With PBEsol, we obtain for tetragonal CaCoNiSi2 (I-4m2) an ω_log of 24.0 meV and a λ⟨ω²⟩ of 203 meV².
With PBEsol, we obtain for Nb2Cr2C3 (C2/m) an ω_log of 31.5 meV, a λL (clean limit) of 68 nm, a superconducting coherence length in the clean limit of 378 nm and a λ⟨ω²⟩ of 776 meV².